With the study of a defect (r2SCAN+rVV10, against HSE06's band edges), we obtain for Ni at an interstitial site in Pb$_2$SbI (space group R$\bar{3}$m) a defect's formation energy in mid-gap, under the growth that favours it of 1.33 eV and an interstitial's formation energy in mid-gap, from its element of 1.00 eV. Calculations on the (110) surface of Ga$_4$SnSb$_2$Te (space group I$\bar{4}$2m) with r2SCAN+rVV10 yield a semilocal electron affinity of 4.18 eV and a semilocal ionisation energy of 4.64 eV. Calculations on the (11-1) surface of Cu6Al5 (space group Cm) with DFT (r2SCAN) yield a surface energy of 1.45 J/m². Calculations on the (20$\bar{1}$) surface of AgInSeS (space group Cc) with r2SCAN+rVV10 yield a surface energy of 0.52 J/m². Calculations on the (001) surface of Mn5Fe5Si6 (space group Amm2) with DFT (r2SCAN) yield a surface energy of 2.02 J/m². Calculations on the (11$\bar{2}$3) surface of La$_2$Rh$_3$Cu (space group R$\bar{3}$m) with DFT (r2SCAN) yield a surface energy of 1.31 J/m². Calculations on Nd4O4Se3 (space group Amm2) with r2SCAN+rVV10 yield an energy of formation of -3.06 eV per atom. Calculations on Ti$_4$Ni$_2$P$_3$ (space group Amm2) with DFT (r2SCAN) yield a volume of 13.1 Å³ per atom. Calculations on Ni$_2$Mn$_3$O$_8$ (space group C2/m) with r2SCAN+U+rVV10 yield a largest atomic moment of 2.58 μB, a magnetisation of 0.46 T and a lead of parallel spins over the best other order of -56 meV per magnetic atom. Calculations on the (100) surface of Sr3In2P4 (space group Pnnm) with band alignment in G0W0 (on r2SCAN's bands) yield an ionisation energy by G0W0 of 4.12 eV and an electron affinity by G0W0 at the most stable face of 2.58 eV. Calculations on UFeRh2 (space group P4/mmm) with DFT (r2SCAN) yield a shear modulus of 64 GPa and a Young's modulus of 171 GPa. With r2SCAN+rVV10, we obtain for Hf6ON2 (space group P-31m) a bulk modulus of 193 GPa. With r2SCANh, we obtain for MgBe7Cd8Sn16P32 (space group P-4) an energy of formation of -0.23 eV per atom. With r2SCAN+rVV10, we obtain for Ag3PTe4 (space group I-42m) (no spin) a volume of 30.1 Å³ per atom. Calculations on AcGaO$_3$ (space group Pm$\bar{3}$m) with GW (G0W0@r2SCAN) yield a calculated band gap of 5.43 eV. Calculations on BaSrO2 (space group I41/amd) with hybrid DFT (HSE06) yield a calculated band gap of 3.80 eV. With DFT (PBEsol), we obtain for the (101) surface of CoSi4 (space group I4/mmm) (no spin) a surface energy of 1.32 J/m². With RPA, on RPBE's structures, we obtain for the (111) surface of Cu$_7$Al (space group Fm$\bar{3}$m) (sites: 1) an adsorption energy of S in the RPA of -1.40 eV. Calculations on chalcopyrite CuGaTe$_2$ (no spin) with HSE06+D3 yield a volume of 26.2 Å³ per atom. With DFT (r2SCAN), we obtain for hexagonal InGaO$_3$ a shear modulus of 83 GPa and a Young's modulus of 219 GPa. With r2SCAN+rVV10, we obtain for Mg$_2$SeS (space group I$\bar{4}$2d) a shear modulus of 19 GPa and a Young's modulus of 51 GPa. Calculations on HgCd2O3 (space group C2/m) with a fit to the RPA's screening (on r2SCAN's bands) yield an inverse range of the screening of 1.38 Å⁻¹. With r2SCAN+rVV10, we obtain for Hg$_6$Tl (space group R$\bar{3}$) a shear modulus of 5 GPa and a Young's modulus of 14 GPa. Calculations on the (0001) surface of Sc$_2$GeTe$_4$ (space group R$\bar{3}$m) with r2SCAN+rVV10 yield a semilocal ionisation energy of 5.32 eV and a semilocal electron affinity of 4.62 eV.